| formula | symmetry | system | method | substitution energy [eV] |
|---|---|---|---|---|
| rhombohedral ordered In0.5Ga0.5P0.5As0.5 | No. 160 | silicon-for-phosphorus substitution (SiP), on 1 of 7 sublattice sites | DFT (LDA) | 1.74 |